First-principles data

formula, symmetry, system, theory, electron affinity (EA) [eV]
(11-20) rhombohedral MgLa2SnO6 surface, No. 148, d_slab = 5.7 Å, optB88-vdW, 2.9
(100) orthorhombic CaHOF surface, No. 31, d_slab = 10.6 Å, HISS, 1.0
(100) tetragonal LiNbWO6 surface, No. 113, d_slab = 9.4 Å, HSE06, 4.4
(11-20) rhombohedral MgHg2Zn2Te5 surface, No. 160, d_slab = 6.7 Å, PBEsol, 3.8